## cubic Cl₆FeFr₂ [No. 225]
r²SCAN+U+rVV10 results
site-resolved magnetic moment (Fe): 3.78 Bohr magnetons

## orthorhombic Ce₄Cl₂OS₄ [No. 36]
r²SCAN results
cohesive energy per atom: 5.72 eV/atom
crystallographic density D_x: 4.97 g/cc

## Mg2TaRh5B2 [P4/mbm]
r²SCAN results
avg. Bader vol. (Mg): 5.4 Å3
avg. Bader vol. (Ta): 13.0 Å3
avg. Bader vol. (Rh): 18.7 Å3
avg. Bader vol. (B): 7.8 Å3

## Nb4H3S8 [P-6m2]
r²SCAN+rVV10 shifted to the HSE06 gap results
long-wavelength limit of the optical refractive index n_∞: 3.45
high-frequency relative permittivity: 11.9
index of refraction at 589 nm: 3.27
long-wavelength birefringence: 0.876
birefringence at 589 nm: 0.610
direct absorption edge (α = 1 μm⁻¹): 0.74 eV

## orthorhombic AgLaSn₂ [No. 63]
r²SCAN results
Ag–Sn nearest-neighbor distance: 2.75 angstrom
shortest Sn–Sn distance: 2.78 angstrom
La–Sn nearest-neighbor distance: 3.55 angstrom

## BaSr7Cu4Co4O24 [Cm]
r²SCAN+U results
Co–O nearest-neighbor distance: 1.83 angstrom
Cu–O nearest-neighbor distance: 1.90 angstrom
Sr–O nearest-neighbor distance: 2.63 angstrom
Ba–O nearest-neighbor distance: 2.76 angstrom

## cubic CsO₆Pa₂ [No. 227]
r²SCAN results
calculated VBM–CBM gap: 0.0 eV

## Mn2Ge2O7 [C2/m]
r²SCAN+U shifted to the HSE06 gap results
refractive index at 589 nm at 24° to the c axis: 1.97
refractive index n_b at 589 nm: 2.09
refractive index at 589 nm for light polarized at 17° to a: 3.35

## orthorhombic Bi₃HfZr₂ [No. 63]
r²SCAN+rVV10 results
interband ε_2 averaged over 800–2500 nm: 27

## MgRuPt6 [C2/m]
r²SCAN results
site-resolved magnetic moment (Ru): 1.60 Bohr magnetons

## monoclinic C₃P₃Sc₂Ta₄ [No. 15]
r²SCAN results
cell volume per atom: 14 Å^3/atom

## hexagonal NbRhZn [No. 189]
r²SCAN results
bare Drude plasma energy: 3.83 eV
minimum principal-axis bare plasma energy ħω_p,min: 3.14 eV
lowest plasmon energy ħω_pl: 14.28 eV
solar absorptance α_s (opaque): 40 %
fraction of daylight transmitted by a 10-nm-thick film: 16 %
width of the hyperbolic region: 0.00 eV

## monoclinic BCr₂ [No. 12]
r²SCAN results
E_form: -0.2 eV/atom

## monoclinic KSe₄SrV [No. 11]
r²SCAN+rVV10 results
calculated VBM–CBM gap: 1.2 eV

## monoclinic S₆ScTl₃Tm₂ [No. 12]
r²SCAN shifted to the HSE06 gap results
index of refraction for a-polarized light (589 nm): 2.78
refractive index n_b at 589 nm: 2.78
refractive index at 589 nm normal to the ab plane: 2.92

## monoclinic Mn₂O₇Ta₂ [No. 12]
r²SCAN+U results
Ta–O nearest-neighbor distance: 1.84 angstrom
Mn–O nearest-neighbor distance: 2.09 angstrom